Calculated properties

Task: estimate the PBEsol result for a cluster of 4 Cu atoms on Si(100)-(2×1) whose dimers each bear one OH group and one H atom, with the OH groups confined to one side of the row (lowest-lying isomer found, unreacted with the support) (remark: the same calculation in r2SCAN+rVV10 missed its lab check; may include a change of the surface itself; an atom lies within the surface; rests on an intact structure that is metastable against reacting with the surface).
Answer: energy per atom relative to the bulk metal 1.10 eV, binding energy per atom against free atoms (positive if bound) 2.97 eV and energy to split into adsorbed clusters of 2 and 2 atoms 1.11 eV

Q: What does rev-vdW-DF2 give for a 5-atom Ru cluster on α-cristobalite SiO2(101) with 4.9 Si-CH3 per nm² (lowest form found, unreacted with the surface) (remark: the same calculation in r2SCAN+rVV10 missed its lab check)?
A: The energy per atom relative to the bulk metal is 3.31 eV and the binding energy per atom against free atoms (positive if bound) is 3.85 eV.